First-principles data

compound  system  functional  remark  W 4f7/2 BE (vs. EF, one-point calibration to experiment) [eV]  XPS chemical shift of W 4f7/2 from the substrate component [eV]
clean W(110) surface  surface W atom (bonded to H and 10 W, and to O of the adsorbate; 0.1 Å above the adsorbate-free surface's top heavy atom) beside the adsorbed product of the step OH* → O* + H* (earlier: OH is adsorbed alone), adsorbed at a surface density of 0.88 × 10¹⁴ per cm²  RPBE ΔSCF on r2SCAN+rVV10 geometries  its lab check passed, but had no case like this; the product may have lower forms  31.52  0.13